Formula  Case  Functional  Remark  Final-state energy EFS measured from the separated neutral dangling bond, gas-phase H2 and hole at the top of the Ge valence band [eV]
a Ge dangling bond (backed by three Ge) near the interface of Al2O3 on Ge(001)  0.6 Å into the Ge from interface 2, the lower (001) face of Ge against Al2O3, total charge +1, reaction: Ge-H + H on an anion → bare Ge + H2  HSE06  one path at one site in one model; the end was held apart, and is no minimum; not checked against measurements  0.39